Simulation summary

* C vacancy near the interface of SiO2 on 4H-SiC(11-20), 5.3 Å into the 4H-SiC from interface 2, at a site bonded to 4 Si: HSE (remark: one site in one model) spin-only total magnetic moment of the supercell, charge state +2 0.00 μB, shortest Si···Si separation across the vacancy, charge state +2 3.25 angstrom
* gas-phase electron-impact dissociative ionization TaF$_3$(OH) + e⁻ → OH⁺ + TaF$_3$ + 2e⁻: B2GP-PLYP-D3(BJ)//ωB97X-D3(BJ) (remark: not checked against measurements) thermodynamic energy threshold E$_{thr}$ at 0 K 17.67 eV
* amorphous In-Ga-Zn oxide (In:Ga:Zn = 3:2:1), Zn atom (bonded to 4 O at 1.89 to 2.05 Å) (the higher in coupling of 2 such), defect-free, quenched sample 2: r²SCAN (remark: such values missed their lab check; a learned potential made the glass) ⁶⁷Zn C_Q 21.2 MHz, EFG asymmetry parameter η 0.63
* amorphous Ta$_2$O$_5$ with 4.7×10¹⁴ OH/cm², reaction [C5H7O2]* + Ru(EtCp)2 → EtCp* + [C5H7O2]Ru(EtCp)* (Ru(EtCp)2 = bis(ethylcyclopentadienyl)ruthenium) at a full inhibitor layer of acetylacetone (enol) (bound by Hacac + OH* → C5H7O2* + H2O; 3.1 per nm²), 1.27 nm² cell: optB88-vdW//r2SCAN+rVV10 (remark: not checked against measurements; one patch of a glass that a learned potential made; the slab has a lower form) reaction energy from the separated reactants to the adsorbed products 2.24 eV